First-principles data

compound, space group, case, experiment, method, remark, result
YCuSi, "P63/mmc, #194", "neutral yttrium self-interstitial (Y_i), supercell of 24 atoms", -, r2SCAN+D3(BJ)-ATM, -, density of states within about 0.4 eV of the Fermi energy 0.439 states/eV per atom
Ta3W2Al6, "Cmmm, #65", -, -, EAM (force field), doubtful: it relaxed to a cell whose proportions differ from the given one's by over 8%, volume 17.8 A^3/atom
ordered Sn0.125Si0.875, "I-42m, #121", "arsenic substituting for tin (As_Sn), on 1 of 4 sublattice sites", -, r²SCAN, -, substitution energy 0.09 eV
ordered Mg0.5Cd0.5S0.5Te0.5, "I212121, #24", "neutral magnesium vacancy (V_Mg), supercell of 32 atoms", -, SCAN+rVV10, -, maximum site-projected spin moment 0.110 Bohr magnetons
Th3N4, "R-3m, #166", "neutral thorium vacancy (V_Th) (6-fold site), N-rich environment, 28 atoms per supercell", -, r²SCAN, doubtful, defect formation energy 6.17 eV
HgAsP, "R3m, #160", "antimony substituting for phosphorus (Sb_P), on 1 of 16 sublattice sites", -, PBEsol+D3(BJ), doubtful: it includes the strain energy of another functional's geometry, substitution energy -0.98 eV
SrAl2P2, "P63/mmc, #194", "silicon substituting for aluminum (Si_Al), on 1 of 12 sublattice sites", -, r²SCAN, doubtful, net μ_spin per cell 0.251 Bohr magnetons; maximum site-projected spin moment 0.023 Bohr magnetons
V2GeO6, C2/m, "(100) surface, 20.6 Å film", -, HSE, -, work function Φ 7.04 eV
B1 HfN, -, "manganese substituting for hafnium (Mn_Hf), 6.25% Mn-doped", -, GGA-PBEsol, -, cell length a 4.494 Å; average bond length at the dopant site (6 nearest neighbors) 2.259 Å; volume change per atom -0.507 %
Ni8Cu3, "C2/m, #12", "(100) slab, film 11.3 angstroms in thickness", -, HSE, -, density of states within about 0.2 eV of the Fermi energy 0.187 states/eV per atom; DOS spin polarization near EF 13.26 %; maximum site-projected spin moment 1.107 Bohr magnetons
AgAuC2N2S2, "Cc, #9", -, -, HSE, -, theoretical band gap 3.90 eV
ZnSe, "Pmmn, #59", "(010) slab, film 6.1 angstroms in thickness", ZnSe (F-43m): ionisation energy = 6.82 eV (vacuum-cleaved surface), HSE, -, ionization energy 6.36 eV